Simulation summary

An Ag_Ru center (site 3 of 4) in hexagonal Ru₇Rh₂Pt (P6̄m2) (4.76% Ag substitution) was studied in hybrid DFT (HSE06), where its average DOS within approximately ±0.4 eV of the Fermi level equals 0.767 states/eV per atom.